Ga2S2Te in I41md, +0.8% biaxial strain in the (001) plane; DFT (PBEsol); unit-cell edge length a: 7.113 Å; unit-cell parameter c: 10.05 Å; calculated density: 4.328 g cm⁻³; average nearest-neighbor distance ⟨dNN⟩: 2.346 Å; smallest first-neighbour distance of sulfur: 2.291 Å; distance from sulfur to the furthest atom in its first coordination sphere: 2.345 Å